Calculated properties

crystal & symmetry & system & functional & remark & result \\
\hline
Li/Y co-doped rocksalt ZnO with 4.17% Li and 4.17% Y on the cation sites & - & stress-free, Zn$_{44}$Li$_2$Y$_2$O$_{48}$ SQS supercell, one configuration & LDA & the same calculation in r2SCAN+rVV10 missed its lab check & energy relative to the wurtzite phase 165.8 meV per formula unit \\
amorphous Ga-Zn oxide (Ga:Zn = 1:5) & - & O atom (bonded to 1 Ga and 3 Zn; 3.95 Å from the defect) at an O vacancy holding one H (charge +1; as H on metal; the missing O was bonded to 1 Ga and 3 Zn; nearest metals Ga at 1.8 Å, Zn at 2.1 Å, Zn at 2.6 Å, Zn at 2.8 Å and Ga at 3.2 Å) & r²SCAN & not checked against measurements; a learned potential made the glass; without the cell's charged background, about 0.2 eV higher per unit of positive charge; with the core hole its sign may differ & initial-state O 1s binding-energy shift (relative to its element's mean in the defect-free film) 0.12 eV; initial-state O 1s binding-energy shift (relative to the same atom without the defect) 0.25 eV \\
interstitial-type H defect near the interface of an orthorhombic Hf$_{0.5}$Zr$_{0.5}$O$_2$(100) layer on non-crystalline Al$_2$O$_3$ & - & d = 0.1 Å from interface 1 into a-Al$_2$O$_3$, bonding: 1 O (q = +1), 2 Al (q = -1) & HSE06 & one site in one model; a metastable level; the H stays a proton, with its electrons on the stack's own atoms; this method missed its lab check; includes rebonding & vertical level above valence band of orthorhombic Hf0.5Zr0.5O2 (charge 0 to +1) 3.83 eV; relaxation energy after the vertical transition (charge 0 to +1) 1.30 eV; mass-weighted displacement ΔQ between the charge states (+1/0) 4.0 amu^½ Å \\
gas-phase SiHCl$_2$CH$_2$CH$_3$ + Zn(C$_2$H$_5$)$_2$ ligand-exchange product complex before dissociation into SiHCl(CH$_2$CH$_3$)$_2$ and Zn(C$_2$H$_5$)Cl & - & spin singlet & PBE0-D3(BJ)//ωB97X-D3(BJ) & not checked against measurements & enthalpy at 298 K relative to the separated reactants -104.8 kJ/mol \\
cubic RuTi & Pm-3m, no. 221 & vacancy-assisted Zn migration, substituting for Ru, as a complex with a vacant Ru site & RPBE on r²SCAN geometries & the same calculation in r2SCAN missed its lab check; an upper bound & activation energy of diffusion at a fixed vacancy concentration 3.81 eV \\
Ir growth on Ir(111) by thermal ALD with sequential exposures to Ir(hexafluoroacetylacetonate)(CO)$_2$ and H$_2$O & - & doses: 10 Pa for 2 s then 100 Pa for 10 s, with 5 s purges, hfac: hexafluoroacetylacetonate & a mean-field microkinetic model on r²SCAN+rVV10//rev-vdW-DF2 (worse than guessing on published processes) & this model missed its lab check; the model has no sink for the precursor's carbon, so any that stays limits growth; no sign that the precursor is stable & highest temperature of the ALD window (scanned from 50 to 400 °C) 400 °C \\
β-silicon nitride & P6$_3$/m, no. 176 & point defect $\mathrm{Bi_{Si}}$, charge 0, spin 1/2, about Cs symmetry, nucleus: Si with 4 N at 1.67 to 1.75 Å, 1.67 Å from the atom with the most spin, mean of 2 alike & PBEsol on HSE06 geometries & this charge is never the stable one; the isotropic part lacks core polarization & isotropic ²⁹Si hyperfine coupling a 5.25 MHz; axial ²⁹Si hyperfine coupling b (A∥ = a + 2b) -1.05 MHz \\
a free-standing (101) film of 6 cation layers cut from tetragonal (P42/nmc) ZrO2 & - & indexed on a 3.6 × 3.6 × 5.2 Å cell, bare, doped with 1 Zn for Zr and 1 O vacancy per 45 Å² cell, dopants in the second cation layer & r²SCAN+rVV10 & not checked against measurements & mean change on doping in the bond vectors of cation layer 1 (counted from the face near the dopants) 0.52 Å; mean change on doping in the bond vectors of cation layer 2 (counted from the face near the dopants) 0.33 Å; mean change on doping in the bond vectors of cation layer 3 (counted from the face near the dopants) 0.10 Å; mean change on doping in the bond vectors of cation layer 4 (counted from the face near the dopants) 0.02 Å; mean change on doping in the bond vectors of cation layer 5 (counted from the face near the dopants) 0.01 Å; mean change on doping in the bond vectors of cation layer 6 (counted from the face near the dopants) 0.01 Å \\
Cl substituting for Si at the Σ3 (112)[1-10] symmetric tilt grain boundary in fluorite CoSi2 & - & 0.96 solute atoms per nm² & GGA-PBEsol & not checked against measurements & segregation energy from the same sort of site in bulk CoSi2 (negative if bound) (most stable site) -0.95 eV \\
hexagonal indium nitride (InN) & P6$_3$mc, no. 186 & wurtzite, (0001)[1-100] shear, all other stress components relaxed & r²SCAN & - & true shear stress (at 36.8% shear strain) 10.4 GPa; true shear stress (at 38.5% shear strain) 9.84 GPa \\
hydroxylated monoclinic ZrO2(-111), with 4.5 bridging OH per nm² & - & O atom (in C6H17HfN2O; bonded to H and Hf, and to Zr of the surface) of the adsorbed product of the step O-Hf(NEtMe)3* + H2O → O-Hf(NEtMe)2(OH)* + HNEtMe (earlier: Hf(NEtMe)4 binds at O-H and loses NEtMe as HNEtMe), coverage 0.75 per nm² & r²SCAN ΔSCF on r²SCAN+rVV10 geometries & not checked against measurements; the product may have lower forms & core-level O 1s binding-energy shift (relative to O bonded to 2 H in gaseous H2O) -3.12 eV; initial-state part of the O 1s shift (relative to O bonded to 2 H in gaseous H2O) 0.18 eV; final-state (screening) part of the O 1s shift (relative to O bonded to 2 H in gaseous H2O) -3.30 eV \\
InGaZnO4 (R3m) with Re on 11.1% of the In sites (1.4×10²¹ cm⁻³) & - & crystal with Ga and Zn in separate layers, periodic array of neutral dopants, at the undoped r2SCAN lattice, no spin-orbit coupling & HSE06 on r²SCAN geometries & this method missed its lab check & theoretical change in the band gap on doping (between the host-like band edges) -0.099 eV \\